{"formula": "Ru(0001)-(2×2) with 0.25 ML of O in hcp sites", "case": "surface Ru atom (bonded to O and 9 Ru, and to Cl of the adsorbate; 1.1 Å below the adsorbate-free surface's top heavy atom; one of 2 alike) beside intact adsorbed HfCl4, 0.99 nm⁻² coverage", "xc": "r2SCAN+rVV10", "Ru–O bond length [Å]": 2.01, "shortest Ru–Ru bond length [Å]": 2.57, "maximum Ru–Ru bond length [Å]": 2.86, "r(Ru_surf–Cl_ads) [Å]": 2.76}